DFT results

CaGa2Sn [P4/mmm] by r²SCAN → calculated band gap 0.0 eV
Ti2Pt3Cu3 [R32], (10-10) surface, 4.0 Å film by HSE06 → calculated band gap 0.0 eV
MgTe, (010) film, about 14 Å thick, with S for the outermost Te by HSE06 → calculated band gap 2.7 eV
Zn2In3, (100) film, about 11 Å thick, with Ga for the outermost In by LDA → calculated band gap 0.0 eV
La₂SeSO₂ [Cmc2₁] by vdW-DF2 → calculated band gap 1.2 eV
ErTiGe [P4/nmm], (001) face, t_film = 7.6 Å by GGA-PBEsol → calculated band gap 0.0 eV
PtCu [I4₁/amd] by HSE06 → calculated band gap 0.0 eV
Sr₂YCu₃O₆, (101) thin film, roughly 11 angstroms thick, using the ordered phase's crystallographic axes, outermost copper atoms replaced by silver by vdW-DF-C09 → calculated band gap 0.0 eV
Sr₂IrZn [R3m], (112̄0) face, t_film = 15.1 Å by vdW-DF → calculated band gap 0.0 eV
MgSc₂N [P6₃/mmc], (112̄0) face, t_film = 4.8 Å by r2SCAN+D3(BJ)-ATM → calculated band gap 0.0 eV
Al₄ZrSiO₁₀ [Amm2] by B1WC → calculated band gap 6.2 eV
Bi₆Cu₂SiGeSe₁₄ [P3] by PBEsol+D3(BJ) → calculated band gap 1.0 eV
Cd4ZnS4Se [R3m], (11-20) surface, 6.1 Å film by HSE06 → calculated band gap 2.7 eV
Mg₈La [I4/mmm], (110) face, t_film = 20.3 Å by HSEsol → calculated band gap 0.0 eV
Ta₃Se₄ [P6₃/m] by HSE06 → calculated band gap 0.0 eV
ThCd₂ [P6/mmm], (101̄1) face, t_film = 8.0 Å by GGA-PBEsol → calculated band gap 0.0 eV
HfSeH₂ [R3̄m], free-standing 2D crystal, 1-layer slab by GGA-PBEsol → calculated band gap 0.8 eV
Sc₄Zn₃Al [R3̄m], (112̄0) face, t_film = 4.7 Å by HSE12 → calculated band gap 0.0 eV
AuTlBr₄ [C2/m], free-standing 2D crystal, 1-layer slab by HISS+SOC → calculated band gap 2.2 eV
ScInAl₂N₄ [C2/m], (010) face, t_film = 6.1 Å by HSE06 → calculated band gap 1.5 eV
MgZn3Te4, (11-20) film, about 11 Å thick, with S for the outermost Te by HISS → calculated band gap 3.3 eV
Ta₃Te₄ [P6₃/m], (0001) face, t_film = 7.1 Å by HISS → calculated band gap 0.0 eV
CdZn₄S₃Te₂ [Imm2], (010) face, t_film = 8.1 Å by HSE06 → calculated band gap 1.8 eV
TiNi₅ [F4̄3m] by GGA-PBEsol → calculated band gap 0.0 eV
MgAl2Te4 [Ama2] by sX-LDA → calculated band gap 1.3 eV
WC-type MoN [P-6m2] by N12 → calculated band gap 0.0 eV; vs measured: MoN (phase not stated): band gap = 0 eV (a metal, no gap)
SrBa₂NSb [P4/mmm] by CAM-B3LYP → calculated band gap 2.9 eV
CuSn4 [P4/nbm] by MS0 → calculated band gap 0.0 eV
barium hexafluorozirconate (BaZrF₆) [Cmme], (110) face, t_film = 12.6 Å by HSE06 → calculated band gap 8.6 eV
USbS [P4/nmm] by LDA → calculated band gap 0.0 eV
HfBiTe [R-3m], sheet, 3 layers by r2SCAN+D3(BJ) → calculated band gap 0.0 eV
Ca₄SnP [P4/mmm], (101) face, t_film = 12.3 Å by GGA-PBEsol → calculated band gap 0.0 eV